Computed values

At the DFT (r2SCAN) level, polar orthorhombic (Pca2_1) ZrO2, Gd on 3.12% of cation sites, Ga on 3.12% of cation sites, compensating O vacancies on 1.56% of O sites (fully relaxed Zr30GdGaO63 supercell, one special quasi-random structure) (remark: not checked against measurements) shows a bulk modulus (Voigt–Reuss–Hill average) of 199 GPa and an arithmetic mean of the Voigt and Reuss shear moduli of 93 GPa.
According to r2SCAN+rVV10, monoclinic (P21/c) Hf0.5Zr0.5O2 with Mg on 3.12% of the cation sites and compensating vacancies on 1.56% of the O sites (stress-free, one quasi-random Zr16Hf15MgO63 cell) (remark: not checked against measurements) has a bulk modulus (Voigt–Reuss–Hill average) of 185 GPa and an arithmetic mean of the Voigt and Reuss shear moduli of 95 GPa.
According to r2SCAN+rVV10, t-HfO2 (space group P42/nmc) co-doped with 3.12% Y and 3.12% Sc on cation sites plus 1.56% compensating V_O per O site (fully relaxed Hf30YScO63 supercell, one special quasi-random structure) (remark: not checked against measurements; the tetragonal cell is distorted, and is tetragonal only on average) has a bulk modulus (Voigt–Reuss–Hill average) of 178 GPa and an arithmetic mean of the Voigt and Reuss shear moduli of 64 GPa.
At the r2SCAN+rVV10 level, t-Hf0.5Zr0.5O2:Sb (P42/nmc) with 6.25% Sb on the cation sublattice and 1.56% charge-compensating V_O on the O sublattice (fully relaxed Hf15Zr15Sb2O63 supercell, one special quasi-random structure) (remark: not checked against measurements; the tetragonal cell is distorted, and is tetragonal only on average) shows a bulk modulus (Voigt–Reuss–Hill average) of 202 GPa and an arithmetic mean of the Voigt and Reuss shear moduli of 64 GPa.
At the r2SCAN+rVV10 level, polar orthorhombic (Pca21) HfO2 with Sc on 3.12% of the cation sites and H on 1.56% of the anion sites (fully relaxed Hf31ScO63H supercell, one special quasi-random structure) (remark: not checked against measurements) shows a bulk modulus (Voigt–Reuss–Hill average) of 227 GPa and an arithmetic mean of the Voigt and Reuss shear moduli of 119 GPa.
According to r2SCAN+rVV10, polar orthorhombic (Pca21) ZrO2 with Se on 6.25% of the anion sites (Zr32O60Se4 periodic cell, no epitaxial constraint, relaxed lattice) (remark: not checked against measurements) has a bulk modulus (Voigt–Reuss–Hill average) of 188 GPa and an arithmetic mean of the Voigt and Reuss shear moduli of 84 GPa.
At the DFT-LDA level, polar orthorhombic (Pca2_1) HfO2, La on 12.5% of cation sites, Ti on 6.25% of cation sites, compensating O vacancies on 3.12% of O sites (fully relaxed Hf26La4Ti2O62 supercell, one special quasi-random structure) (remark: not checked against measurements; the polar phase is strongly distorted; uncertain, as one strain is very soft) shows a bulk modulus (Voigt–Reuss–Hill average) of 196 GPa and an arithmetic mean of the Voigt and Reuss shear moduli of 77 GPa.
At the r2SCAN+rVV10 level, ZrO2, tetragonal, S.G. P42/nmc, cation sites 3.12% Gd and 3.12% Ta (fully relaxed Zr30GdTaO64 supercell, one special quasi-random structure) (remark: not checked against measurements) shows a bulk modulus (Voigt–Reuss–Hill average) of 192 GPa and an arithmetic mean of the Voigt and Reuss shear moduli of 60 GPa.
At the r2SCAN+rVV10 level, the polar Pca2₁ phase of Hf0.5Zr0.5O2 with 6.25 cat.% Pb and compensating vacancies on 3.12% of O sites (fully relaxed Hf15Zr15Pb2O62 supercell, one special quasi-random structure) (remark: not checked against measurements) shows a bulk modulus (Voigt–Reuss–Hill average) of 190 GPa and an arithmetic mean of the Voigt and Reuss shear moduli of 101 GPa.
According to DFT (PBEsol), Pca2₁ ZrO2 with Y on 12.5% and Ta on 12.5% of the cation sites (fully relaxed Zr24Y4Ta4O64 supercell, one special quasi-random structure) (remark: not checked against measurements) has a bulk modulus (Voigt–Reuss–Hill average) of 195 GPa and an arithmetic mean of the Voigt and Reuss shear moduli of 98 GPa.
At the r2SCAN+rVV10 level, Pca2₁ HfO2 with Al on 3.12% and Nb on 3.12% of the cation sites (fully relaxed Hf30AlNbO64 supercell, one special quasi-random structure) (remark: not checked against measurements) shows a bulk modulus (Voigt–Reuss–Hill average) of 218 GPa and an arithmetic mean of the Voigt and Reuss shear moduli of 116 GPa.
According to DFT (PBEsol), the polar Pca2₁ phase of Hf0.5Zr0.5O2 with 3.12 cat.% Pb and compensating vacancies on 1.56% of O sites (fully relaxed Zr16Hf15PbO63 supercell, one special quasi-random structure) (remark: not checked against measurements) has a bulk modulus (Voigt–Reuss–Hill average) of 199 GPa and an arithmetic mean of the Voigt and Reuss shear moduli of 101 GPa.